Compound & Space group & Case & Method & Result & experiment \\
\hline
SbAsTe$_3$ & C2/m, no. 12 & - & r2SCAN+D3(BJ) & lattice parameter a 14.73 Å; b 4.147 Å; c-axis length 10.33 Å & - \\
4H-Ge & P6$_3$/mmc, no. 194 & substitutional rhenium (site 2 of 2), 1 out of 32 & r2SCAN meta-GGA & lattice parameter a 4.000 Å; c-axis length 13.17 Å; average nearest-neighbor distance at the 4-coordinate dopant site 2.410 Å & - \\
RhHg$_2$ & P4/mmm, no. 123 & mercury-site magnesium, 1 out of 16 & r2SCAN meta-GGA & lattice parameter a 4.575 Å; c-axis length 3.027 Å; average nearest-neighbor distance at the 10-coordinate dopant site 2.955 Å; change in cell volume per atom -0.574 % & - \\
delafossite YCuO2 & R-3m & Ba substituting for Y, 1 in 7 & r2SCAN meta-GGA & lattice parameter a 3.591 Å; c-axis length 17.17 Å; average nearest-neighbor distance at the 6-coordinate dopant site 2.619 Å; change in cell volume per atom 4.373 % & - \\
BaRh3Ge2 & Imma & As substituting for Ge, 1 in 12 & r2SCAN meta-GGA & lattice parameter a 7.298 Å; b 10.19 Å; c-axis length 5.873 Å; average nearest-neighbor distance at the 6-coordinate dopant site 2.485 Å; change in cell volume per atom 0.117 % & - \\
Co & P6/mmm & - & DFT (PBEsol) & lattice parameter a 3.897 Å; c-axis length 2.398 Å; density 9.311 g/cm3; mean nearest-neighbour (NN) spacing 2.299 Å; closest atom–atom distance 2.250 Å & Co (hexagonal, P63/mmc): density = 8.89 g/cm³ (293 K) \\
Na$_2$MgZrSe$_4$ & P2/m, no. 10 & - & r2SCAN meta-GGA & lattice parameter a 6.816 Å; b 3.932 Å; c-axis length 7.219 Å & - \\
W$_6$PCl$_{17}$ & Imm2, no. 44 & - & r2SCAN+rVV10 & lattice parameter a 6.759 Å; b 15.75 Å; c-axis length 10.07 Å & - \\
Al$_8$C$_3$N$_4$ & R-3m, no. 166 & - & r2SCAN meta-GGA & lattice parameter a 3.213 Å; c-axis length 55.38 Å & a = 3.211, c = 55.08 Å (X-ray diffraction) \\
Nb$_{12}$CS$_{15}$ & Pm, no. 6 & - & r2SCAN meta-GGA & lattice parameter a 9.561 Å; b 6.746 Å; c-axis length 9.684 Å & - \\
YPd$_4$Au$_3$ & Pmma, no. 51 & - & DFT (PBEsol) & lattice parameter a 9.237 Å; b 5.944 Å; c-axis length 4.841 Å & - \\
tetragonal SiS2 & I-42d & Nb substituting for Si, 1 in 8 & HSE06 hybrid DFT & lattice parameter a 5.637 Å; c-axis length 8.893 Å; average nearest-neighbor distance at the 4-coordinate dopant site 2.327 Å; change in cell volume per atom 4.185 % & - \\
ZrNb$_3$O$_6$ & R-3, no. 148 & niobium-site hafnium, 1 out of 12 & HSE06 hybrid DFT & lattice parameter a 8.170 Å; c-axis length 14.49 Å; average nearest-neighbor distance at the 5-coordinate dopant site 2.122 Å; change in cell volume per atom 0.670 % & - \\
L12 Fe$_3$Ge & - & iron-site bismuth, x_Bi = 4.17% & r2SCAN meta-GGA & lattice parameter a 3.726 Å; average nearest-neighbor distance at the 12-coordinate dopant site 2.779 Å; change in cell volume per atom 4.965 % & - \\
MnFeRh$_4$Al$_2$ & P4/mmm, no. 123 & rhodium-site zinc, 1 out of 16 & r2SCAN meta-GGA & lattice parameter a 4.238 Å; c-axis length 5.995 Å; average nearest-neighbor distance at the 8-coordinate dopant site 2.619 Å; change in cell volume per atom 0.189 % & - \\
Bi$_2$In$_2$Sb$_2$Te$_9$ & - & bismuth-site tin in a sheet, 1 out of 4 & DFT (PBEsol) & lattice parameter a 4.253 Å; b 11.22 Å; geometric thickness (center to center of the outermost atoms) 7.415 Å; average nearest-neighbor distance at the 6-coordinate dopant site 3.048 Å; change in the in-plane area per atom -0.989 % & - \\